With rev-vdW-DF2, we obtain for cyclo-CH2CH2CH2CH2CH2CH2 adsorbed on Mo(111) (remark: this method missed its lab check) an adsorption energy (negative if bound) of -0.60 eV and a formation energy (against CH4(g) and H2(g)) of 3.21 eV.
With rev-vdW-DF2, we obtain for B2H6 adsorbed on TiN(111) whose next N layer is made up entirely of O, with one H per three O, attached to O (undissociated, 1.08 molecules/nm²) (remark: not checked against measurements; an idealized termination) an adsorption energy (negative if bound) of -0.36 eV.
With RPBE-D3//r2SCAN+rVV10, we obtain for EtI adsorbed on amorphous HfO2 with 6.7 OH per nm² (coverage 0.84 per nm², intact) (remark: not checked against measurements; one small patch, and a learned potential made the glass) an adsorption energy (negative if bound) of -0.81 eV.
Calculations on HNMe2 adsorbed on 4H-SiC(0001), with one H on each top Si atom (undissociated, 1.02 molecules/nm²) with HSE06-D3//r2SCAN+rVV10 (remark: not checked against measurements) yield an adsorption energy (negative if bound) of -0.30 eV.
With r2SCAN+rVV10, we obtain for pyridine adsorbed on α-cristobalite SiO2(101) with 2.4 OSiMe3 and 2.4 OH per nm² (coverage 0.61 per nm², intact) (remark: not checked against measurements; one of several forms of this termination) an adsorption energy (negative if bound) of -0.79 eV.
Calculations on SiH2I2 on Si-terminated tetragonal MoSi2(112) in the presence of preadsorbed oxygen (12.1 × 10¹⁴ atoms/cm²) (supercell area of 1.24 nm²) with rev-vdW-DF2 (remark: this method missed its lab check on clean surfaces; the surface itself rearranges; the layer has a lower arrangement that the search missed; may include a further rebuilding of the surface) yield an adsorption energy (negative if bound) of -0.72 eV.
With r2SCAN+rVV10, we obtain for Ru(acac)3 adsorbed on hydroxylated α-Al2O3(0001), with 15.3 bridging OH per nm² (undissociated, 0.73 molecules/nm²) (remark: not checked against measurements) an adsorption energy (negative if bound) of -1.03 eV.
Calculations on CH3I/Mo3Si(110) (Si-terminated) with optB88-vdW//rev-vdW-DF2 (remark: the same calculation in rev-vdW-DF2 missed its lab check) yield an adsorption energy (negative if bound) of -0.79 eV and a formation energy (against CH4(g), HI(g) and H2(g)) of -0.15 eV.
With rev-vdW-DF2//r2SCAN+rVV10, we obtain for Mo(CO)6 adsorbed on bare Cu2O(111) (coverage 0.81 per nm², intact) (remark: not checked against measurements; partly dissociated, with a bond stretched by over 18%; a bond of the surface opens) an adsorption energy (negative if bound) of -0.84 eV.
Calculations on W(CO)6 adsorbed on hydroxylated wurtzite ZnO(10-10), with 3.0 terminal OH, 3.0 bridging OH and 3.0 H2O per nm² (coverage 0.75 per nm², intact) with RPBE-D3//r2SCAN+rVV10 (remark: not checked against measurements) yield an adsorption energy (negative if bound) of -0.50 eV.
With RPBE-D3//r2SCAN+rVV10, we obtain for MeSH adsorbed on bare Si(100), with buckled dimers (p(2×2)) (undissociated, 0.85 molecules/nm²) (remark: the same calculation in r2SCAN+rVV10 missed its lab check; at best metastable, as a reacted form is lower in r2SCAN+rVV10) an adsorption energy (negative if bound) of -1.12 eV.
Calculations on CuI adsorbed on Al-terminated θ-CuAl2(001) precovered with 10.9 Al per nm² (supercell area of 1.46 nm²) with rev-vdW-DF2 (remark: this method missed its lab check on clean surfaces; an adsorbed state may be short-lived; it may split as it lands) yield an adsorption energy (negative if bound) of -3.60 eV and a change in adsorption energy from the clean surface (positive if weaker) of -0.41 eV.
With rev-vdW-DF2, we obtain for HCN/CoSi2(111) (Si-terminated) (remark: this method missed its lab check) an adsorption energy (negative if bound) of -1.36 eV and a formation energy (against CH4(g), NH3(g) and H2(g)) of 1.85 eV.
Calculations on NEt3 adsorbed on bare β-Mo2N(001) (undissociated, 0.69 molecules/nm²) with rev-vdW-DF2 (remark: the same calculation in r2SCAN+rVV10 missed its lab check; the surface is metastable, as it has a lower form) yield an adsorption energy (negative if bound) of -1.29 eV.
With r2SCAN+rVV10, we obtain for chlorine atom bound to the bare titanium(0001) surface (coverage of 0.84 nm⁻²) (remark: this method missed its lab check; the slab's magnetism is unchecked; the slab's magnetism is probably much exaggerated) an adsorption energy (negative if bound) of -5.21 eV and an adsorption energy (against half a free Cl2 molecule) of -3.90 eV.
With ωB97M-V//r2SCAN+rVV10, we obtain for SiMe3Cl adsorbed on bare anatase TiO2(101) (coverage 0.86 per nm², intact) (remark: not checked against measurements; at best metastable, as a reacted form is lower in r2SCAN+rVV10) an adsorption energy (negative if bound) of -0.80 eV.
With RPBE//rev-vdW-DF2, we obtain for Ti(N(CH3)2)4 adsorbed on Al-terminated Al3Ti(110) (remark: the same calculation in rev-vdW-DF2 missed its lab check) an adsorption energy (negative if bound) of 0.79 eV and a formation energy (against Ti(s), CH4(g), NH3(g) and H2(g)) of 8.52 eV.
Calculations on SiH3(NMe2) adsorbed on a free monolayer of MoS2 (coverage 0.72 per nm², intact) with ωB97M-V//r2SCAN+rVV10 (remark: not checked against measurements) yield an adsorption energy (negative if bound) of -0.55 eV.
Calculations on H2S adsorbed on GaAs(100)-(2×2), ending in As dimers with one H each (coverage 0.78 per nm², intact) with ωB97M-V//r2SCAN+rVV10 (remark: not checked against measurements) yield an adsorption energy (negative if bound) of -0.35 eV.
With optB88-vdW//rev-vdW-DF2, we obtain for Ni(Me-amd)2 adsorbed on Ni-terminated δ-Ni2Si(100) (axes b < a < c) precovered with 6.4 CH3 per nm² (1.57 nm² cell, Me-amd: N,N'-dimethylacetamidinate) (remark: the same calculation in rev-vdW-DF2 missed its lab check on clean surfaces; the surface itself rearranges; the layer rearranges into a higher form than its reference, and a lower one may exist) an adsorption energy (negative if bound) of -2.15 eV and a change in adsorption energy from the clean surface (positive if weaker) of 2.24 eV.
With RPBE//rev-vdW-DF2, we obtain for Al(CH3)2Cl/NiAl(110) with mixed Al/Ni termination (remark: the same calculation in rev-vdW-DF2 missed its lab check) an adsorption energy (negative if bound) of -0.26 eV and a formation energy (against Al(s), CH4(g), HCl(g) and H2(g)) of -0.01 eV.
Calculations on MoCl5 adsorbed on bare MgO(100) (coverage 0.71 per nm², intact) with r2SCAN+rVV10 (remark: not checked against measurements; a bond of the surface opens) yield an adsorption energy (negative if bound) of -2.87 eV.
With r2SCAN+rVV10, we obtain for SF6 adsorbed on bare bixbyite-structured Y2O3(111) (undissociated, 0.52 molecules/nm²) (remark: not checked against measurements; at best metastable, as a reacted form is lower in r2SCAN+rVV10) an adsorption energy (negative if bound) of -0.49 eV.
Calculations on NbI4 adsorbed on Si-terminated NbSi2(10-12) with r2SCAN+rVV10//rev-vdW-DF2 (remark: the same calculation in rev-vdW-DF2 missed its lab check; the surface itself rearranges) yield an adsorption energy (negative if bound) of -4.41 eV and a formation energy (against Nb(s), HI(g) and H2(g)) of -7.21 eV.
Calculations on SiCl4 on the clean TiO2-terminated tetragonal SrTiO3(001) surface (undissociated, 0.83 molecules/nm²) with rev-vdW-DF2//r2SCAN+rVV10 (remark: not checked against measurements; the real surface's reconstruction is left out; at best metastable, as a reacted form is lower in r2SCAN+rVV10) yield an adsorption energy (negative if bound) of -1.85 eV.
With r2SCAN+rVV10, we obtain for SiMe3(NMe2) adsorbed on bare β-Si3N4(0001) (coverage 0.67 per nm², intact) (remark: not checked against measurements; the surface is metastable, as it has a lower form; at best metastable, as a reacted form is lower in r2SCAN+rVV10) an adsorption energy (negative if bound) of -2.44 eV.
With ωB97M-V//r2SCAN+rVV10, we obtain for TiCl4 adsorbed on GaN(10-10) with one OH on each top Ga and one H on each top N (undissociated, 1.01 molecules/nm²) (remark: not checked against measurements) an adsorption energy (negative if bound) of -1.89 eV.
Calculations on SiMe3Cl adsorbed on bare C54-TiSi2(001) (undissociated, 0.64 molecules/nm²) with rev-vdW-DF2 (remark: not checked against measurements; the thin slab distorts; the surface is metastable, as it has a lower form; at best metastable, as a reacted form is lower in r2SCAN+rVV10) yield an adsorption energy (negative if bound) of -0.80 eV.
With optB88-vdW//rev-vdW-DF2, we obtain for Al(Me-amd)(CH3)2 on IrAl(110) terminated by both Al and Ir (Me-amd: N,N'-dimethylacetamidinate) (remark: the same calculation in rev-vdW-DF2 missed its lab check) an adsorption energy (negative if bound) of -2.00 eV and a formation energy (against Al(s), CH4(g), NH3(g) and H2(g)) of 2.29 eV.
With optB88-vdW//rev-vdW-DF2, we obtain for PH3 adsorbed on Si-terminated IrSi(011) (axes b < a < c) (remark: the same calculation in rev-vdW-DF2 missed its lab check) an adsorption energy (negative if bound) of -1.19 eV.
Calculations on Ru(CH2CHCHCH2)(PhEt) adsorbed on Ru(10-15) (PhEt: ethylbenzene) with RPBE//rev-vdW-DF2 (remark: the same calculation in rev-vdW-DF2 missed its lab check) yield an adsorption energy (negative if bound) of -1.76 eV and a formation energy (against Ru(s), CH4(g) and H2(g)) of 12.86 eV.
With optB88-vdW//rev-vdW-DF2, we obtain for CO2 on the (211) surface of iridium (remark: the same calculation in rev-vdW-DF2 missed its lab check) an adsorption energy (negative if bound) of -0.61 eV and a formation energy (against H2O(g), CH4(g) and H2(g)) of 1.26 eV.